bare p(2×2) buckled-dimer (100) surface of silicon modified by adding 10.2 chlorine atoms per square nanometer, recoil ejection of Si from the surface, kick along the outward normal to the Si atom and not to its ligands, which has 1 Si-Si and 3 Si-Cl bonds to the surface or its ligands and lies 1.03 Å below the highest atom, 1.18 nm² cell at 0 K, one trajectory after a recoil of 4.316 eV, the departing fragment being the kicked atoms with any ligands that hung on them, less any that have broken away
functional: r2SCAN molecular dynamics
M_frag (atomic spheres) at 50.89 fs: 0.53 Bohr magnetons

α-quartz SiO2(0001) with 9.7 geminal silanols per nm², then modified (OH replaced by Cl: 0.7 per nm²), recoil ejection of SiCl(OH) from the surface, kick along the outward normal to the group SiCl(OH) as a whole, which has 2 Si-O bonds to the surface and whose Si lies 1.60 Å below the highest atom, 1.44 nm² cell at 0 K, one trajectory after a recoil of 21.83 eV, the departing fragment being the kicked atoms with any ligands that hung on them, less any that have broken away
functional: r2SCAN molecular dynamics
M_frag (atomic spheres) at 91.42 fs: 0.26 Bohr magnetons

a-HfO₂ carrying 6.7 OH nm⁻², 0.8 nm⁻² of which were then replaced by Br, recoil ejection of HfBr from the surface, kick along the outward normal to the group HfBr as a whole, which has 6 Hf-O bonds to the surface and whose Hf lies 2.37 Å below the highest atom, 1.19 nm² cell at 0 K, one trajectory after a recoil of 15.79 eV, the departing fragment being the kicked atoms with any ligands that hung on them, less any that have broken away
functional: r2SCAN molecular dynamics
remark: may be off, as the trajectory didn't conserve energy well; a learned potential made the glass
M_frag (atomic spheres) at 16.3 fs: 0.00 Bohr magnetons
M_frag (atomic spheres) at 32.8 fs: 0.00 Bohr magnetons
M_frag (atomic spheres) at 50.8 fs: 0.00 Bohr magnetons
M_frag (atomic spheres) at 70.3 fs: 0.00 Bohr magnetons
M_frag (atomic spheres) at 91.3 fs: 0.00 Bohr magnetons
M_frag (atomic spheres) at 118.3 fs: 0.00 Bohr magnetons